First-principles data

Formula	Space group	System	Theory	Remark	Result
Cu5Sn	Cmmm, orthorhombic	-	PET-OMat-S (machine-learned potential)	-	cell volume per atom 13.6 Å³ per atom
MgCu2Ga	I-4m2	-	MACE-MPA-0 (machine-learned potential)	-	elastic stiffness constant C44 38.20 GPa; Poisson's ratio ν_H in the Hill approximation 0.366
TaPtSi	Pnma, orthorhombic	-	r2SCAN meta-GGA	-	density of electronic states g(E) within roughly 0.4 eV on either side of the Fermi level 0.480 states/eV per atom
Pb3Te4	C2/m, monoclinic	-	vdW-DF2	-	formation energy from the elements -0.34 eV per atom
Zn4PbTe5	R-3m, rhombohedral	-	r2SCAN meta-GGA	-	cell volume per atom 25.5 Å³ per atom
TiAlO3	R-3	+1% biaxial strain in the (0001) plane	r2SCAN meta-GGA	-	magnetic moment 0.20 μ_B/atom
Pt5PdS12	C2/m	+1.6% uniaxial strain along [100]	r2SCAN+D3(BJ)	-	cell volume per atom 19.2 Å³ per atom
TiTaMo4	F-43m, cubic	-	SevenNet-0 (machine-learned potential)	-	formation energy from the elements -0.12 eV per atom
Mn3As2O8	P-1, triclinic	-	r2SCAN meta-GGA	not the ground state	calculated bandgap 1.04 eV
Cu8Sn3	C2/m, monoclinic	-	DFT (PBEsol)	-	density of electronic states g(E) within roughly 0.4 eV on either side of the Fermi level 0.303 states/eV per atom; Voigt–Reuss–Hill shear modulus 25.86 GPa; polycrystalline Young's modulus (Hill) 72.41 GPa; Poisson's ratio ν_H in the Hill approximation 0.400; isotropic aggregate V_P 4.109 km/s; aggregate shear-wave velocity V_S 1.678 km/s
Zr2Ni12Si7	P-3, trigonal	-1.2% biaxial strain in the (11-20) plane	HSEsol	-	density of electronic states g(E) within roughly 0.4 eV on either side of the Fermi level 0.356 states/eV per atom
TiNbGaC	P-6m2, hexagonal	-	r2SCAN meta-GGA	-	bulk elastic modulus 173 GPa
Zr2GaB	R-3m, rhombohedral	-	MS0	doubtful: it includes the strain energy of another functional's geometry	formation energy from the elements -0.51 eV per atom
ordered Zr0.5Ti0.5Pt5P	I4/mmm, tetragonal	-	DFT (PBEsol)	-	cell volume per atom 15.3 Å³ per atom
C2H4Sb4	P21/c, monoclinic	+2% biaxial strain in the (010) plane	r2SCAN meta-GGA	-	density of electronic states g(E) within roughly 0.4 eV on either side of the Fermi level 0.145 states/eV per atom
CaC2	P-1, triclinic	-	optB86b-vdW	-	CBM effective mass 0.44 m_e